{"compound": "BaPtAs2", "space_group": "P2/m", "method": "r²SCAN", "V/N [Å³ per atom]": 26}
{"compound": "Al3GaP2As2", "space_group": "Amm2", "system": "-0.8% uniaxial strain along [100]", "method": "GGA-PBEsol", "V/N [Å³ per atom]": 21}